First-principles data

PBEsol+DMFT predicts that HfWMn4 (F-43m) (+4.5% uniaxial strain along [111], other dimensions held) has a maximum long-time d-shell magnetic moment in the paramagnetic phase of 0.942 μ_B, a largest instantaneous d-shell moment m_inst of 2.245 μ_B and a quasiparticle mass renormalisation of 1.797.
PBEsol+DMFT predicts that AlB2-type chromium diboride has a maximum long-time d-shell magnetic moment in the paramagnetic phase of 0.824 μ_B, a largest instantaneous d-shell moment m_inst of 2.035 μ_B and a quasiparticle mass renormalisation of 2.000.
PBEsol+DMFT gives Ag4Co3IrTe8 (R-3m, #166) a maximum long-time d-shell magnetic moment in the paramagnetic phase of 0.145 μ_B, a largest instantaneous d-shell moment m_inst of 1.314 μ_B and a quasiparticle mass renormalisation of 1.157.
PBEsol+DMFT predicts that ZrMnO4 (P2_1/c, #14) (under 6 GPa pressure) has a maximum long-time d-shell magnetic moment in the paramagnetic phase of 2.948 μ_B and a largest instantaneous d-shell moment m_inst of 3.150 μ_B.
PBEsol+DMFT predicts that MnFe6Ni (Pmm2, #25) has a maximum long-time d-shell magnetic moment in the paramagnetic phase of 3.155 μ_B and a largest instantaneous d-shell moment m_inst of 3.418 μ_B.
PBEsol+DMFT gives YNiCu (Pmma) a maximum long-time d-shell magnetic moment in the paramagnetic phase of 0.062 μ_B, a largest instantaneous d-shell moment m_inst of 0.987 μ_B and a quasiparticle mass renormalisation of 1.134.
PBEsol+DMFT gives W5Rh (P4/mmm, #123) (constrained to the Cr5Rh lattice) a maximum long-time d-shell magnetic moment in the paramagnetic phase of 0.111 μ_B, a largest instantaneous d-shell moment m_inst of 1.249 μ_B and a quasiparticle mass renormalisation of 1.037.
PBEsol+DMFT predicts that NbCoNiAl (P-43m, #215) has a maximum long-time d-shell magnetic moment in the paramagnetic phase of 0.755 μ_B, a largest instantaneous d-shell moment m_inst of 1.718 μ_B and a quasiparticle mass renormalisation of 1.776.
PBEsol+DMFT gives TaNbW6 (P4/mmm, #123) (ε_biax = +2% in the (001) plane) a maximum long-time d-shell magnetic moment in the paramagnetic phase of 0.077 μ_B, a largest instantaneous d-shell moment m_inst of 1.695 μ_B and a quasiparticle mass renormalisation of 1.008.
PBEsol+DMFT gives VFe2Pt2 (C2/m, #12) (ε_[010] = -1%, uniaxial) a maximum long-time d-shell magnetic moment in the paramagnetic phase of 1.693 μ_B, a largest instantaneous d-shell moment m_inst of 2.353 μ_B and a quasiparticle mass renormalisation of 2.880.
PBEsol+DMFT gives Fe4PtPdNi2 (Cmmm) (at 5 GPa) a maximum long-time d-shell magnetic moment in the paramagnetic phase of 2.305 μ_B and a largest instantaneous d-shell moment m_inst of 2.631 μ_B.
PBEsol+DMFT predicts that MnRh5Ni2 (I4/mmm, #139) has a maximum long-time d-shell magnetic moment in the paramagnetic phase of 3.420 μ_B and a largest instantaneous d-shell moment m_inst of 3.644 μ_B.
PBEsol+DMFT gives Ni5Al (P4/mmm) a maximum long-time d-shell magnetic moment in the paramagnetic phase of 0.362 μ_B, a largest instantaneous d-shell moment m_inst of 1.041 μ_B and a quasiparticle mass renormalisation of 2.156.
PBEsol+DMFT gives Hf8V3CrIr4 (Pm-3m, #221) a maximum long-time d-shell magnetic moment in the paramagnetic phase of 1.958 μ_B and a largest instantaneous d-shell moment m_inst of 2.533 μ_B.
PBEsol+DMFT predicts that MnCN2 (P-6m2) (on the lattice of FeCN2) has a maximum long-time d-shell magnetic moment in the paramagnetic phase of 4.591 μ_B and a largest instantaneous d-shell moment m_inst of 4.636 μ_B.
PBEsol+DMFT predicts that Rh7Si (Fm-3m) has a maximum long-time d-shell magnetic moment in the paramagnetic phase of 0.128 μ_B, a largest instantaneous d-shell moment m_inst of 1.330 μ_B and a quasiparticle mass renormalisation of 1.189.
PBEsol+DMFT gives MoTa2Se4 (C2/m, #12) a maximum long-time d-shell magnetic moment in the paramagnetic phase of 0.488 μ_B, a largest instantaneous d-shell moment m_inst of 1.812 μ_B and a quasiparticle mass renormalisation of 1.255.
PBEsol+DMFT gives MoAu2 (Immm) a maximum long-time d-shell magnetic moment in the paramagnetic phase of 0.607 μ_B, a largest instantaneous d-shell moment m_inst of 1.945 μ_B and a quasiparticle mass renormalisation of 1.397.
PBEsol+DMFT predicts that Co2PtPd (P4/mmm, #123) (ε_[001] = +0.5%, uniaxial) has a maximum long-time d-shell magnetic moment in the paramagnetic phase of 1.797 μ_B and a largest instantaneous d-shell moment m_inst of 1.941 μ_B.
PBEsol+DMFT predicts that Ta2Cr2AlC3 (P6_3/mmc, #194) (ε_biax = -1% in the (0001) plane) has a maximum long-time d-shell magnetic moment in the paramagnetic phase of 0.556 μ_B, a largest instantaneous d-shell moment m_inst of 1.998 μ_B and a quasiparticle mass renormalisation of 1.528.
PBEsol+DMFT predicts that SrCoNi4 (P-6m2, #187) has a maximum long-time d-shell magnetic moment in the paramagnetic phase of 1.479 μ_B, a largest instantaneous d-shell moment m_inst of 1.766 μ_B and a quasiparticle mass renormalisation of 3.360.
PBEsol+DMFT gives ZrTiSe4 (P2/m) (-3% biaxial strain in the (001) plane, other dimensions held) a maximum long-time d-shell magnetic moment in the paramagnetic phase of 0.000 μ_B, a largest instantaneous d-shell moment m_inst of 1.472 μ_B and a quasiparticle mass renormalisation of 1.056.
PBEsol+DMFT predicts that PdTl2F6 (P-3m1) has a maximum long-time d-shell magnetic moment in the paramagnetic phase of 0.037 μ_B and a largest instantaneous d-shell moment m_inst of 1.058 μ_B.
PBEsol+DMFT predicts that CoPt2Cu2 (P-3m1, #164) (ε_[0001] = -2.4%, uniaxial) has a maximum long-time d-shell magnetic moment in the paramagnetic phase of 1.433 μ_B, a largest instantaneous d-shell moment m_inst of 1.807 μ_B and a quasiparticle mass renormalisation of 3.194.
PBEsol+DMFT gives VTiAs2 (Pmc2_1, #26) (constrained to the VCrAs2 lattice) a maximum long-time d-shell magnetic moment in the paramagnetic phase of 0.453 μ_B, a largest instantaneous d-shell moment m_inst of 1.922 μ_B and a quasiparticle mass renormalisation of 1.393.
PBEsol+DMFT gives CrMn2Co (Fm-3m, #225) (+2.4% biaxial strain in (110), no Poisson relaxation) a maximum long-time d-shell magnetic moment in the paramagnetic phase of 2.003 μ_B and a largest instantaneous d-shell moment m_inst of 2.738 μ_B.
PBEsol+DMFT gives VSn2S6 (R-3, #148) a maximum long-time d-shell magnetic moment in the paramagnetic phase of 0.572 μ_B, a largest instantaneous d-shell moment m_inst of 1.835 μ_B and a quasiparticle mass renormalisation of 1.446.
PBEsol+DMFT gives NbMoCo8Al2 (P3m1, #156) a maximum long-time d-shell magnetic moment in the paramagnetic phase of 0.381 μ_B, a largest instantaneous d-shell moment m_inst of 1.796 μ_B and a quasiparticle mass renormalisation of 1.501.
PBEsol+DMFT gives MnAu4Mg3 (I4/mmm, #139) a maximum long-time d-shell magnetic moment in the paramagnetic phase of 3.689 μ_B and a largest instantaneous d-shell moment m_inst of 3.783 μ_B.
PBEsol+DMFT predicts that CoPt2Ni9 (P-3m1, #164) (ε_biax = +0.5% in the (0001) plane) has a maximum long-time d-shell magnetic moment in the paramagnetic phase of 1.619 μ_B and a largest instantaneous d-shell moment m_inst of 1.887 μ_B.
PBEsol+DMFT gives VW3S4Te4 (Pm, #6) a maximum long-time d-shell magnetic moment in the paramagnetic phase of 0.419 μ_B, a largest instantaneous d-shell moment m_inst of 1.885 μ_B and a quasiparticle mass renormalisation of 1.221.
PBEsol+DMFT gives BiMoN3 (Ama2, #40) a maximum long-time d-shell magnetic moment in the paramagnetic phase of 0.046 μ_B and a largest instantaneous d-shell moment m_inst of 1.646 μ_B.